DFT results

Formula & Symmetry & Functional & Result \\
\hline
RuInNi2O6 & No. 146 & r2SCAN+U & density 6.62 g cm⁻³; signed distance to the hull of all other phases (positive above) 32 meV/atom \\
ordered In0.5Al1.5O3 & No. 15 & r²SCAN & density 4.63 g cm⁻³; signed distance to the hull of all other phases (positive above) 36 meV/atom; cohesive energy per atom 5.93 eV/atom \\
Mn5MoC2 & No. 65 & r²SCAN & density 7.03 g cm⁻³; signed distance to the hull of all other phases (positive above) 158 meV/atom; cohesive energy per atom 4.56 eV/atom; total density of states (TDOS) at E_F 0.37 per eV per atom \\
Fe2Mo2GeSi & No. 26 & r²SCAN & density 8.28 g cm⁻³; signed distance to the hull of all other phases (positive above) 72 meV/atom; cohesive energy per atom 5.01 eV/atom; total density of states (TDOS) at E_F 0.55 per eV per atom \\
IrLi2TeSe5 & No. 2 & r²SCAN & density 6.30 g cm⁻³; signed distance to the hull of all other phases (positive above) 32 meV/atom; cohesive energy per atom 3.40 eV/atom; total density of states (TDOS) at E_F 0.42 per eV per atom \\
MoYSe3 & No. 2 & r2SCAN+rVV10 & density 5.92 g cm⁻³; signed distance to the hull of all other phases (positive above) 98 meV/atom; cohesive energy per atom 5.03 eV/atom; total density of states (TDOS) at E_F 0.11 per eV per atom \\
Zn3Ag2O4 & No. 47 & r²SCAN & density 6.74 g cm⁻³; signed distance to the hull of all other phases (positive above) 30 meV/atom; cohesive energy per atom 3.50 eV/atom; total density of states (TDOS) at E_F 0.10 per eV per atom \\
Ti5O8 & No. 36 & r2SCAN+U & density 3.91 g cm⁻³; signed distance to the hull of all other phases (positive above) 16 meV/atom \\